[DFT-LDA] hexagonal NiCl2 in P6_3mc, hexagonal, two-dimensional crystal, 3-layer stack: orientationally averaged effective hole mass (harmonic average) = 0.808 m_0, maximum site-projected spin moment = 1.354 μ_B
[DFT (r2SCAN)] trigonal In2GaNSb2 (11-20) surface in P3m1, trigonal, 8.2 Å slab: surface energy σ = 0.18 J/m^2
[DFT (r2SCAN)] rhombohedral Sc2SbS in R-3m, rhombohedral, point defect O_{S}, substituted fraction x = 1/7: mean density of states in a window of roughly ±0.4 eV centred on E_F = 0.434 states/eV per atom
[DFT (PBEsol)] FeCo3Ni2 in C2/m: incompressibility = 230 GPa
[SCAN] orthorhombic CaO2 (010) surface in Pna2_1, orthorhombic, 5.4 Å slab: electron affinity χ = 1.17 eV
[DFT-LDA] tetragonal Hf2TaSi2 (100) surface in P4/mbm, tetragonal, 16.9 Å slab: mean density of states in a window of roughly ±0.2 eV centred on E_F = 0.653 states/eV per atom
[DFT (PBEsol)] CrPtPdNi in F222, Mn substituting for Cr, 1 in 8: lattice parameter along the a axis = 5.349 Å, unit-cell parameter b = 5.349 Å, c = 7.323 Å, ⟨d_NN⟩ (dopant site, 12-fold coordination) = 2.658 Å, relative variation of the volume per atom = 0.179 %
[DFT (PBEsol)] PtSi, thin (101)-oriented layer, thickness ~8 Å, Pd replacing the outermost Pt atoms: mean nearest-neighbour (NN) spacing = 2.371 Å, separation of the outermost nuclei along the surface normal = 7.220 Å, nearest-neighbour distance from a substitution site to the rest of the slab = 2.340 Å
[DFT (r2SCAN)] tetragonal HfZr2TiSi4O16 in P-4m2, tetragonal (remark: doubtful): m_e* = 3.38 m_0
[PET-OMat-S (machine-learned potential)] Zr2GaN in R3m, neutral Zr vacancy (site 1 of 2), 28-atom cell, from the pure elements: E_form = 3.21 eV
[hybrid DFT (HSE06)] orthorhombic HfO2 (100) surface in Pmn2_1, orthorhombic, 5.1 Å slab: valence band maximum below the vacuum level = 6.07 eV
[DFT (PBEsol)] tetragonal Sc3Ni2Ga in P4/mmm, tetragonal, point defect Cu_{Ni}, substituted fraction x = 1/8: ΔE_sub = 0.41 eV